DFT results

At the DFT-r2SCAN level, AlGaN2 (Cm, monoclinic) (+1.5% equibiaxial strain in (100)) shows a longest distance from Al to its first shell of neighbours of 1.919 Å and a strain normal to the (100) plane of -0.749 %. At the DFT-r2SCAN level, Cu4ScInAl2S4Se4 (C2) (-2% biaxial strain in the (100) plane) shows a longest distance from Al to its first shell of neighbours of 2.391 Å and a strain normal to the (100) plane of 2.007 %. According to DFT-r2SCAN, AlCu2Ga5La2 (Amm2, orthorhombic) has a longest distance from Al to its first shell of neighbours of 2.664 Å. At the DFT-r2SCAN level, AlGa7N8 (Cm, monoclinic) (under 6 GPa pressure) shows a longest distance from Al to its first shell of neighbours of 1.889 Å and a change in volume of -2.808 %.